DFT results

| crystal | functional | remark | result |
|---|---|---|---|
| Al(110) grown on LaOS(110), coincidence cell 2 | r2SCAN+rVV10 | - | shortest interatomic distance across the interface 2.16 Å; interfacial dipole shift 0.394 eV |
| Bi₂Ir₂O₇(111) grown on La₂O₂S(0001) | r2SCAN+rVV10 | this method failed a lab check: work of separation | work of separation per unit area 1.05 J/m^2 |
| Ga₄GeO₈(20-1) grown on PbI₂(0001) [4H polytype] | r2SCAN+rVV10 | - | work of separation per unit area 0.213 J/m^2; shortest interatomic distance across the interface 2.61 Å; interfacial dipole shift 0.151 eV |
| P2/c MgWO4(110) on F-43m BN(110) | r2SCAN+rVV10 | - | work of separation per unit area 1.56 J/m^2; shortest interatomic distance across the interface 1.52 Å; interfacial dipole shift -1.13 eV |